Computed values

Compound & Symmetry & Case & Theory & Remark & Result \\
\hline
alpha-quartz SiO2 & P3221 & C on Si's site next to Ga on Si's site, charge -1, C1 symmetry & RPBE at r2SCAN's lattice & - & minimum C-O bond distance at the defect site 1.340 Å \\
Ru(0001) slab with H adatoms in threefold fcc sites at full monolayer coverage & - & C atom (in C3H2CoNO4; bonded to O and Co; one of 3 alike) of reacted Co(CO)3(NO) (turned into C3HCoNO4 (with H from the slab, on H and Ru)), coverage = 0.99/nm2 & r2SCAN+rVV10 & other products may be lower & d_C-O 1.14 Å; d_C-Co 1.78 Å; vertical distance above the highest heavy atom of the adsorbate-free surface 3.6 Å \\